Simulation summary

## aluminum nitride (AlN), Mg_Al-B_Al pair, charge 0, spin 1/2, about Cs symmetry, nucleus: N with 1 B at 1.47 Å, 2 Al at 1.90 to 1.91 Å and 1 Mg at 2.12 Å, 3.26 Å from the atom with the most spin
PBEsol on HSE06 geometries results
remark: the sign means little, as η is near 1
¹⁴N nuclear quadrupole coupling constant: 0.87 MHz

## hexagonal boron nitride, V_N-Al_B pair, at the measured lattice, charge 0, spin 1/2, about C2 symmetry, nucleus: N with 2 B at 1.41 to 1.43 Å and 1 Al at 1.79 Å, 2.9 Å from the atom with the most spin, mean of 2 alike
r2SCAN on HSE06 geometries results
¹⁴N nuclear quadrupole coupling constant: -1.41 MHz
spin-up minus spin-down electron count in the atom's Voronoi cell: 0.009 electrons